Task: estimate the GFN1-xTB (tight binding) result for monoclinic Ge3Si2C (space group Cm, no. 8).
Answer: electronic DOS in a window of about ±0.4 eV centered on the Fermi energy 0.086 states/eV per atom

Task: estimate the PBEsol result for rhombohedral Ta5NbFe7 (space group R3m, no. 160).
Answer: electronic DOS in a window of about ±0.4 eV centered on the Fermi energy 1.086 states/eV per atom, degree of spin polarisation around E_F -8.46 %, maximum local spin moment 1.310 Bohr magnetons and E_mix (ref. Ta6Fe7 and Nb6Fe7, both R-3m) 0.302 meV/atom

Task: estimate the optB88-vdW result for the In_{Mo} defect in hexagonal TaMoSe4 (space group P-6m2, no. 187) (1 in 4) (remark: doubtful).
Answer: electronic DOS in a window of about ±0.4 eV centered on the Fermi energy 0.659 states/eV per atom

Task: estimate the PBE result for the O_{N} defect (site 3 of 6) in trigonal Hf2TiNb3N6 (space group P3m1, no. 156) (16.7% O).
Answer: electronic DOS in a window of about ±0.4 eV centered on the Fermi energy 0.377 states/eV per atom

Task: estimate the MS2 result for orthorhombic VMoWNbO8 (space group Pmmm, no. 47) (remark: doubtful).
Answer: electronic DOS in a window of about ±0.4 eV centered on the Fermi energy 0.533 states/eV per atom

Q: What does LDA give for the O_{i}⁰ defect in rock salt ZrN (space group Fm-3m, no. 225) (32-atom cell)?
A: The electronic DOS in a window of about ±0.4 eV centered on the Fermi energy is 0.321 states/eV per atom.

Q: What does PBEsol give for a neutral In-on-Al antisite in InAlNSb (space group R3m) (28-atom cell)?
A: The electronic DOS in a window of about ±0.4 eV centered on the Fermi energy is 0.263 states/eV per atom.

Q: What does LDA give for the Va_{Se}⁰ defect (next to 3 Hf) in trigonal WHfS2Se2 (space group P3m1, no. 156) (24-atom cell)?
A: The electronic DOS in a window of about ±0.4 eV centered on the Fermi energy is 0.256 states/eV per atom.

Q: What does PBE give for the N_{Ge} defect in cubic Si4GeC3 (space group P-43m, no. 215) (12.5% N)?
A: The electronic DOS in a window of about ±0.4 eV centered on the Fermi energy is 0.055 states/eV per atom.

Q: What does optB88-vdW give for CoNiSi4 (space group R-3m)?
A: The electronic DOS in a window of about ±0.4 eV centered on the Fermi energy is 0.188 states/eV per atom.

Q: What does PBEsol give for the Cu_{Co} defect (site 1 of 2) in orthorhombic Co2Si (1 in 16)?
A: The electronic DOS in a window of about ±0.4 eV centered on the Fermi energy is 0.924 states/eV per atom, the degree of spin polarisation around E_F is -7.55 %, the total magnetic moment per cell is 3.721 Bohr magnetons and the maximum local spin moment is 0.371 Bohr magnetons.

Task: estimate the LDA result for Hf5CP2N2 (space group Cm).
Answer: electronic DOS in a window of about ±0.4 eV centered on the Fermi energy 0.321 states/eV per atom

Q: What does PBE+D3(BJ) give for the S_{P} defect in trigonal Ga2Al2N3P (space group P3m1, no. 156) (1 in 4)?
A: The electronic DOS in a window of about ±0.4 eV centered on the Fermi energy is 0.102 states/eV per atom.

Q: What does PBEsol give for substitutional vanadium on the Ti site in tetragonal Ta3TiC4 (space group P4/mmm, no. 123) (1 in 4)?
A: The electronic DOS in a window of about ±0.4 eV centered on the Fermi energy is 0.330 states/eV per atom.

Q: What does BLYP give for cubic LiPd2Sn (space group Fm-3m, no. 225)?
A: The electronic DOS in a window of about ±0.4 eV centered on the Fermi energy is 0.390 states/eV per atom.

Task: estimate the LDA result for the Va_{Cu}⁰ defect (site 1 of 2) in orthorhombic BaCu3O4 (space group Cmmm, no. 65) (32-atom cell).
Answer: electronic DOS in a window of about ±0.4 eV centered on the Fermi energy 0.344 states/eV per atom